Within DD-r2SCAN, the Hf_{Al}-Va_{Al} complex in theta-alumina (global-minimum configuration found for each charge state) (remark: the spin is unsure; not checked against measurements) is found to have a relaxation volume ΔV_rel of the 0 charge state of 6.7 Å^3.
Within r2SCAN, the point defect Mn_{In} in indium phosphide (global-minimum configuration found for each charge state) is found to have a relaxation volume ΔV_rel of the 0 charge state of -10.2 Å^3, a min. slope of formation energy vs. (001) biaxial tensile strain across orientational variants of the defect, charge 0 of 26 meV/%, a largest (most positive or least negative) strain derivative of the formation energy among defect orientations, (001) biaxial tension, q = 0 of 67 meV/%, a strain derivative of the defect formation energy for uniaxial stress along [110] (tensile strain positive), charge state 0, minimum over defect orientations of 13 meV/% and a strain sensitivity of the defect formation energy under [110] uniaxial tensile stress, signed maximum over orientations (q = 0) of 33 meV/%.
A vanadium-for-Si substitution complexed with a vacant C site in 4H-silicon carbide (global-minimum configuration found for each charge state) was studied in HSEsol (remark: not checked against measurements), where its relaxation volume in charge state -1 with the Fermi level at the valence band maximum equals -1.8 Å^3, its V_rel (q = -1, E_F = CBM) equals -2.1 Å^3, its gradient of formation energy against tensile biaxial strain, (001) plane, charge -1, p-type limit (E_F at VBM) equals -111 meV/% and its slope of defect formation energy vs. tensile strain, uniaxial stress along [100], charge -1, Fermi level at the valence band edge equals -44 meV/%.
Within r2SCAN, the Fe_{Ga}-N_{i} complex in gallium nitride (global-minimum configuration found for each charge state) (remark: not checked against measurements) is found to have a relaxation volume ΔV_rel of the 0 charge state of 10.4 Å^3, a dE_f/dε for biaxial strain in the (001) plane, tension positive, q = 0 of -92 meV/%, a strain derivative of the defect formation energy for uniaxial stress along [100] (tensile strain positive), charge state 0, minimum over defect orientations of -47 meV/% and a strain sensitivity of the defect formation energy under [100] uniaxial tensile stress, signed maximum over orientations (q = 0) of 1 meV/%.
Mg on Hf's site next to Y on Hf's site in monoclinic HfO2 (P21/c) (in its lowest form at each charge) was studied in r2SCAN (remark: the pair may not be bound; not checked against measurements), where its relaxation volume in charge state -3 with the Fermi level at the valence band maximum equals 11.5 Å^3, its V_rel (q = -3, E_F = CBM) equals 8.9 Å^3, its gradient of formation energy against tensile biaxial strain, (001) plane, charge -3, p-type limit (E_F at VBM) equals -218 meV/% and its slope of defect formation energy vs. tensile strain, uniaxial stress along [100], charge -3, Fermi level at the valence band edge equals -179 meV/%.
Cl at a vacancy trap on the Mo sublattice of trimolybdenum silicide (Pm-3n, No. 223) (6 Mo and 3 Si around the chlorine atom) was studied in r2SCAN (remark: rough, from a coarse k-mesh), where its relaxation volume ΔV_rel equals 3.2 Å^3.
The Mg_{Al}-Ti_{Al} complex in aluminum nitride (global-minimum configuration found for each charge state) was studied in HSE06 (remark: not checked against measurements), where its relaxation volume in charge state +1 with the Fermi level at the valence band maximum equals 7.9 Å^3, its V_rel (q = +1, E_F = CBM) equals 14.9 Å^3, its gradient of formation energy against tensile biaxial strain, (001) plane, charge +1, p-type limit (E_F at VBM) equals -152 meV/%, its strain derivative of the defect formation energy for uniaxial stress along [100] (tensile strain positive), charge state +1, E_F at the VBM, minimum over defect orientations equals -55 meV/% and its maximum strain derivative of the defect formation energy over orientations, uniaxial tension along [100], charge state +1, Fermi level at the VBM equals -53 meV/%.
Within DD-r2SCAN, Al on Si's site next to As on Si's site in alpha-quartz SiO2 (P3221) (in its lowest form at each charge) (remark: not checked against measurements) is found to have a relaxation volume in charge state +1 with the Fermi level at the valence band maximum of 2.2 Å^3 and a V_rel (q = +1, E_F = CBM) of 22.9 Å^3.
Cu on Zn's site next to In on Zn's site in wurtzite ZnO (P63mc) (in its lowest form at each charge) was studied in HSEsol (remark: not checked against measurements), where its relaxation volume in charge state +1 with the Fermi level at the valence band maximum equals 7.9 Å^3, its V_rel (q = +1, E_F = CBM) equals 10.2 Å^3, its gradient of formation energy against tensile biaxial strain, (001) plane, charge +1, p-type limit (E_F at VBM) equals -127 meV/%, its strain derivative of the defect formation energy for uniaxial stress along [100] (tensile strain positive), charge state +1, E_F at the VBM, minimum over defect orientations equals -53 meV/% and its maximum strain derivative of the defect formation energy over orientations, uniaxial tension along [100], charge state +1, Fermi level at the VBM equals -24 meV/%.
Nb on Zr's site next to a vacancy of Zr in monoclinic ZrO2 (P21/c) (in its lowest form at each charge) was studied in HSE06 (remark: not checked against measurements), where its relaxation volume in charge state -3 with the Fermi level at the valence band maximum equals 2.1 Å^3, its V_rel (q = -3, E_F = CBM) equals 3.8 Å^3, its gradient of formation energy against tensile biaxial strain, (001) plane, charge -3, p-type limit (E_F at VBM) equals -195 meV/% and its slope of defect formation energy vs. tensile strain, uniaxial stress along [100], charge -3, Fermi level at the valence band edge equals -131 meV/%.
Within DD-r2SCAN, the Al_{Y}-Hf_{Y} complex in cubic yttrium oxide (Ia-3, No. 206) (global-minimum configuration found for each charge state) (remark: not checked against measurements) is found to have a relaxation volume in charge state +1 with the Fermi level at the valence band maximum of -16.7 Å^3, a V_rel (q = +1, E_F = CBM) of -12.0 Å^3, a min. slope of formation energy vs. (001) biaxial tensile strain across orientational variants of the defect, q = +1, E_F = VBM of 140 meV/%, a maximum dE_f/dε over defect orientations for biaxial tensile strain in the (001) plane, q = +1, E_F at the VBM of 183 meV/%, a strain derivative of the defect formation energy for uniaxial stress along [110] (tensile strain positive), charge state +1, E_F at the VBM, minimum over defect orientations of -18 meV/% and a maximum strain derivative of the defect formation energy over orientations, uniaxial tension along [110], charge state +1, Fermi level at the VBM of 131 meV/%.
The point defect Mo_{Ge} in germanium (global-minimum configuration found for each charge state) was studied in HSE06 (remark: the spin is unsure), where its relaxation volume in charge state -1 with the Fermi level at the valence band maximum equals 4.1 Å^3, its V_rel (q = -1, E_F = CBM) equals -4.0 Å^3, its min. slope of formation energy vs. (001) biaxial tensile strain across orientational variants of the defect, q = -1, E_F = VBM equals -32 meV/%, its maximum dE_f/dε over defect orientations for biaxial tensile strain in the (001) plane, q = -1, E_F at the VBM equals -9 meV/%, its strain derivative of the defect formation energy for uniaxial stress along [110] (tensile strain positive), charge state -1, E_F at the VBM, minimum over defect orientations equals -16 meV/% and its maximum strain derivative of the defect formation energy over orientations, uniaxial tension along [110], charge state -1, Fermi level at the VBM equals -4 meV/%.